| Formula | Space group | Method | ΔE_mix vs. R-3m Nb2V3Al and R-3m Nb2Ta3Al [meV/atom] |
|---|---|---|---|
| monoclinic Nb2TaV2Al | C2/m, No. 12 | RPA@r2SCAN | -3.811 |